Calculated properties

With r2SCAN with HSE06's shift, we obtain for melt-quenched amorphous Si0.86Al0.14O0.594N0.891 (remark: a learned potential made the glass) a calculated Tauc gap of 4.68 eV and an index of refraction at 633 nm of 1.816.
Calculations on melt-quenched amorphous Ag18Si25S57 with r2SCAN+rVV10 (remark: a learned potential made the glass) yield a material density of 3.337 g/cm³, a Young's modulus of 31.9 GPa, a CN_avg of 3.35, a mean bond length ⟨d⟩ of 2.353 Å and a formation energy of -0.483 eV per atom.
Calculations on melt-quenched amorphous Si38C27H35 (2.361 g/cm3) with r2SCAN with HSE06's shift (remark: a learned potential made the glass; this method failed a lab check: refractive index) yield an index of refraction at 633 nm of 2.547.
With r²SCAN, we obtain for a-Ca70Ti30 (remark: a learned potential made the glass) a material density of 1.982 g/cm³, a CN_avg of 12.1, a mean bond length ⟨d⟩ of 3.641 Å and a formation energy of 0.213 eV per atom.